Simulation summary

Interstitial O in Ca3Ga (Pnma) was studied in r²SCAN (remark: in a cell of 16 atoms), where its single-atom oxygen binding energy in the host equals 5.98 eV and its change in cell volume induced by one extra oxygen atom equals -14.5 Å3.

Within GW (G0W0@r²SCAN), BiTa3O9 (Pnma, no. 62) (start: r²SCAN) is found to have a calculated energy gap of 4.4 eV.

Within r²SCAN+U+rVV10, Tl23Cu7AuTcBr48 (P-1, no. 2) (remark: the magnetic order is undecided) is found to have a largest atomic magnetic moment of 2.14 μ_B, a magnetization of 0.01 T, an abs(P(E_F)) of 58 % and a min(E_non-FM) − E_FM of -2 meV per magnetic atom.

Within r²SCAN, Na3Li2NbO4(O2) (C2/c) is found to have a ΔH_f of -2.0 eV/atom.

Sc6Al4B9 (P-3m1, no. 164) was studied in r²SCAN, where its crystallographic density D_x equals 3.33 g/cc, its cohesive energy (E_coh) equals 5.63 eV/atom and its density of states at the Fermi level equals 0.346 per eV per atom.

NaSrPaZrO6 (P2_1, no. 4) was studied in derived from HSE06, and from the study of self-trapping (r²SCAN, with the carrier's self-interaction removed), with any spin-orbit correction, where its calculated energy gap, corrected for any spin-orbit coupling, minus the depth of the self-trapped electron state below the CBM equals 3.24 eV.

the BiTe2 (02-21) surface (P-3m1, no. 164) was studied in r²SCAN+rVV10 (remark: perhaps lowered by a distortion), where its surface energy equals 0.3 J/m2.

CdIn2Se4 (P4_122, no. 91) was studied in r²SCAN+rVV10, where its mean atomic volume equals 26 Å^3/atom.

PtZn3 (Pm-3m, no. 221) (species: H2S) was studied in r²SCAN, where its energy release (−ΔE) on reactive uptake of H2S equals 1.46 eV per molecule and its first-step H2S uptake by mass equals 8.7 %.

Within r²SCAN, Nb5VC3 (P31m, no. 157) is found to have a calculated energy gap of 0.0 eV.

Sr6MgFe2WO14 (P4/n, no. 85) was studied in r²SCAN+U, where its mean atomic volume equals 13 Å^3/atom.

RbZnGaSb2O8 (P4_2/m, no. 84) was studied in r²SCAN, where its net spin moment equals 0.0 μB/atom.